crystal & symmetry & case & theory & calculated largest gap near EF [eV] & calculated highest occupied to lowest unoccupied eigenvalue gap [eV] \\
\hline
MgCd3STe3 & P3m1, No. 156 & chlorine substitutional on sulfur, substitution level 1/4 & HSE & 1.394 & 0.000 \\
caesium tetrachloroaluminate (CsAlCl4) & Pnma, No. 62 & - & r²SCAN+D3(BJ)-ATM & 6.301 & 6.301 \\
epsilon-oxovanadium(V) phosphate & Cc, No. 9 & - & PBEsol+U & 2.041 & 2.041 \\
FrCu3S2 & P-3m1, No. 164 & neutral sulfur-on-copper antisite defect, supercell size: 36 atoms & r²SCAN & 1.652 & 0.000 \\